DFT results

DFT (r2SCAN) gives ScPt<sub>6</sub>Ag (P4/mmm) ((001) in-plane biaxial strain of +1.6%) a lattice strain perpendicular to the (001) planes of -1.870 %.

DFT (r2SCAN) predicts that VNi2Al (P4/mmm) (-1% biaxial strain in the (001) plane) has a lattice strain perpendicular to the (001) planes of 1.493 %.

DFT (r2SCAN) predicts that Ta<sub>3</sub>Cu<sub>5</sub> (P4/mmm) ((001) in-plane biaxial strain of +2.4%) has a lattice strain perpendicular to the (001) planes of -3.997 %.

DFT (r2SCAN) gives Mo<sub>2</sub>Ni (I4/mcm) ((001) in-plane biaxial strain of +0.8%) a lattice strain perpendicular to the (001) planes of -0.774 %.

DFT (r2SCAN) predicts that Sc4Pt3Zn (P4/mmm) (-1.6% biaxial strain in the (001) plane) has a lattice strain perpendicular to the (001) planes of 1.851 %.

DFT (r2SCAN) gives Hf<sub>5</sub>Te<sub>4</sub> (I4/m) ((001) in-plane biaxial strain of +0.5%) a lattice strain perpendicular to the (001) planes of -0.632 %.

DFT (r2SCAN) predicts that Hf<sub>3</sub>Ge<sub>2</sub> (P4/mbm) ((001) in-plane biaxial strain of -1.2%) has a lattice strain perpendicular to the (001) planes of 0.969 %.

DFT (PBEsol) predicts that UPt (Cmcm) (+2.4% biaxial strain in the (001) plane) has a lattice strain perpendicular to the (001) planes of -3.516 %.